Calculated properties

Compound; Space group; Theory; E_form [eV atom⁻¹]
CaCr₂HfO₆; R3; r2SCAN+U; -3.00
C₁₂H₁₆N₂O₆S₂; P2₁/c; r2SCAN+rVV10; -0.42
As₄In₂SnZn; I4̄2m; r2SCAN+rVV10; -0.30
As₃ClO₆Pb₂; Pnma; r2SCAN+rVV10; -1.40